Calculated properties

Within r2SCAN with HSE06 band edges, P$_\text{Si}$ in forsterite (Mg$_2$SiO$_4$) (under the most favorable growth conditions for the defect) is found to have a formation energy with Fermi level at valence band top (charge +1) of -3.76 eV and a formation energy with Fermi level at valence band top (charge -1) of 7.73 eV.

Within r2SCAN with HSE06 band edges, Bi$_\text{Cs}$ in monoclinic Cs$_5$BiMo$_4$O$_{16}$ (space group C2/c, #15) (on the 4e position, fractional coordinates 0, 0.06, 0.25) (remark: further charges may be stable) is found to have a zero phonon line (hole capture at charge +1) of 3.37 eV, a relaxation energy (hole capture at charge +1) of 2.00 eV, an emission peak if radiative (hole capture at charge +1) of 1.38 eV and an emission width at 300 K (hole capture at charge +1) of 0.82 eV.